r2SCAN+rVV10 shifted to the HSE06 gap run on C7H14Cl2O3 [Pmn21] finished: long-wavelength refractive index = 1.56, high-frequency dielectric constant = 2.44, index of refraction n for 589 nm light = 1.57, double refraction at long wavelengths = 0.068, optical anisotropy Δn (589 nm) = 0.072, νd = 70
r2SCAN shifted to the HSE06 gap run on zirconium(IV) nitride [R-3m] finished: long-wavelength refractive index = 2.96, high-frequency dielectric constant = 8.79, index of refraction n for 589 nm light = 3.24, double refraction at long wavelengths = 0.245, optical anisotropy Δn (589 nm) = 0.338, photon energy at which the direct absorption coefficient reaches 1 μm⁻¹ = 2.21 eV; vs measured: Zr3N4 (phase not stated): refractive index = 3.2
r2SCAN+U shifted to the HSE06 gap run on Na₄Cu₃FeO₈ [R-3m] finished: long-wavelength refractive index = 2.34, high-frequency dielectric constant = 5.47, index of refraction n for 589 nm light = 2.67, double refraction at long wavelengths = 0.347, optical anisotropy Δn (589 nm) = 0.541, photon energy at which the direct absorption coefficient reaches 1 μm⁻¹ = 2.68 eV
r2SCAN+rVV10 shifted to the HSE06 gap run on Cs3Ce2AgSe6 [C2/m] finished: long-wavelength refractive index = 2.56, high-frequency dielectric constant = 6.56, index of refraction n for 589 nm light = 2.10, double refraction at long wavelengths = 0.321, optical anisotropy Δn (589 nm) = 0.650, photon energy at which the direct absorption coefficient reaches 1 μm⁻¹ = 1.62 eV
r2SCAN+U shifted to the HSE06 gap run on NaCoRhF₆ [P312] finished: long-wavelength refractive index = 1.57, high-frequency dielectric constant = 2.47, index of refraction n for 589 nm light = 1.59, double refraction at long wavelengths = 0.067, optical anisotropy Δn (589 nm) = 0.073, νd = 45
r2SCAN+rVV10 shifted to the HSE06 gap run on Ca₂LaUS₆ [R3] finished: long-wavelength refractive index = 2.30, high-frequency dielectric constant = 5.30, index of refraction n for 589 nm light = 2.43, double refraction at long wavelengths = 0.000, optical anisotropy Δn (589 nm) = 0.006, νd = 12
r2SCAN shifted to the HSE06 gap run on silver hexafluoroantimonate(V) [P-31c] finished: long-wavelength refractive index = 1.49, high-frequency dielectric constant = 2.22, index of refraction n for 589 nm light = 1.50, double refraction at long wavelengths = 0.017, optical anisotropy Δn (589 nm) = 0.020, νd = 43
r2SCAN shifted to the HSE06 gap run on Ba₂UN₃ [Cmme] finished: long-wavelength refractive index = 2.95, high-frequency dielectric constant = 8.73, index of refraction n for 589 nm light = 2.73, double refraction at long wavelengths = 0.341, optical anisotropy Δn (589 nm) = 0.217, photon energy at which the direct absorption coefficient reaches 1 μm⁻¹ = 1.10 eV
r2SCAN+U+rVV10 shifted to the HSE06 gap run on FrWCl6 [C2/c] finished: long-wavelength refractive index = 2.08, high-frequency dielectric constant = 4.33, index of refraction n for 589 nm light = 2.30, double refraction at long wavelengths = 0.048, optical anisotropy Δn (589 nm) = 0.055, photon energy at which the direct absorption coefficient reaches 1 μm⁻¹ = 1.50 eV
r2SCAN+rVV10 shifted to the HSE06 gap run on ZnH₂SBr₂ [Cmc2₁] finished: long-wavelength refractive index = 1.88, high-frequency dielectric constant = 3.53, index of refraction n for 589 nm light = 1.93, double refraction at long wavelengths = 0.089, optical anisotropy Δn (589 nm) = 0.101, νd = 24
r2SCAN+U+rVV10 shifted to the HSE06 gap run on Pb₂VCl₆ [R-3] finished: long-wavelength refractive index = 2.04, high-frequency dielectric constant = 4.15, index of refraction n for 589 nm light = 2.11, double refraction at long wavelengths = 0.031, optical anisotropy Δn (589 nm) = 0.038, photon energy at which the direct absorption coefficient reaches 1 μm⁻¹ = 2.93 eV
r2SCAN+U shifted to the HSE06 gap run on TlCo₃O₆ [C2/m] finished: long-wavelength refractive index = 2.56, high-frequency dielectric constant = 6.56, index of refraction n for 589 nm light = 2.83, double refraction at long wavelengths = 0.123, optical anisotropy Δn (589 nm) = 0.260, photon energy at which the direct absorption coefficient reaches 1 μm⁻¹ = 2.62 eV
r2SCAN shifted to the HSE06 gap run on NaLiPaS₃ [P2₁/m] finished: long-wavelength refractive index = 2.19, high-frequency dielectric constant = 4.79, index of refraction n for 589 nm light = 2.44, double refraction at long wavelengths = 0.162, optical anisotropy Δn (589 nm) = 0.295, photon energy at which the direct absorption coefficient reaches 1 μm⁻¹ = 2.14 eV
r2SCAN shifted to the HSE06 gap run on LiDy₂CuO₂Se₂ [P-4m2] finished: long-wavelength refractive index = 2.43, high-frequency dielectric constant = 5.90, index of refraction n for 589 nm light = 2.56, double refraction at long wavelengths = 0.095, optical anisotropy Δn (589 nm) = 0.128, νd = 14
r2SCAN+U shifted to the HSE06 gap run on Na5V3F14 [Cccm] finished: long-wavelength refractive index = 1.46, high-frequency dielectric constant = 2.12, index of refraction n for 589 nm light = 1.47, double refraction at long wavelengths = 0.019, optical anisotropy Δn (589 nm) = 0.018, νd = 53
r2SCAN shifted to the HSE06 gap run on AgOsCl6 [P42/m] finished: long-wavelength refractive index = 2.37, high-frequency dielectric constant = 5.60, index of refraction n for 589 nm light = 3.18, double refraction at long wavelengths = 0.035, optical anisotropy Δn (589 nm) = 1.107, photon energy at which the direct absorption coefficient reaches 1 μm⁻¹ = 1.74 eV